crystal	symmetry	system	functional	remark	result
MoPdPt	Imm2	(0 1 0) surface, t$_{film}$ = 9.8 Å	r2SCAN+SOC	-	density of states within about 0.2 eV of the Fermi level 0.882 states/eV per atom
LaPSe	Pnma	(0 1 0) surface, t$_{film}$ = 11.6 Å	HISS+SOC	-	ionization energy 4.50 eV
MgPt$_2$Si$_2$	C2/m	-	LDA	doubtful: it includes the strain energy of another functional's geometry	formation energy -0.73 eV/atom
CsKMoOF5	Imm2	-	HSE06	-	density 3.372 g/cm³; mean distance to the nearest neighbour 2.131 Å; lattice constant a 6.376 Å; lattice constant b 6.322 Å; lattice constant c 9.258 Å; mean distance from Cs to its 12 nearest neighbours 3.232 Å
AlBaCu$_2$	Pmmn	(0 1 0) surface, t$_{film}$ = 13.9 Å	TM	doubtful: it includes the strain energy of another functional's geometry	surface energy 1.11 J/m2
AgSbTe$_2$	P$\bar{3}$m1	neutral vacant Te site ($\mathrm{Va_{Te}}$) (next to 3 Ag and 3 Sb), 36-atom simulation cell, with respect to the elemental phases	optB88-vdW	doubtful: it includes the strain energy of another functional's geometry	formation energy 0.26 eV
CoNi$_2$W	I4/mmm	-	PBEsol	without LO-TO splitting	highest zone-center phonon frequency 278 cm-1
I$_6$Mg$_2$V	P$\bar{3}$1m	neutral vacant I site ($\mathrm{Va_{I}}$), simulation box of 27 atoms	HISS	-	theoretical gap between filled and empty levels 1.319 eV; net spin moment of the cell 10 μB; largest spin moment on one atom 3.061 μB